DFT results

- HfO2 on SiO2 (both amorphous), Hf atom (bonded to 7 O at 2.04 to 2.33 Å; 3.3 Å from the defect's centre; 0.2 Å into the amorphous HfO2 from the interface) at interstitial O (charge 0; 2.2 Å into the amorphous SiO2 from the interface) in a stack: PBEsol ΔSCF on HSE06 geometries (remark: atoms' shifts narrowly missed their lab check; one small model of the interface; the frozen core made Hf's shifts 21% too large in test molecules) Hf 4f BE shift vs. the same atom without the defect 0.11 eV, initial-state part of the defect-induced Hf 4f BE shift (same atom, with vs. without the defect) 0.14 eV, final-state component of the Hf 4f CLS vs. the same atom in the defect-free cell -0.03 eV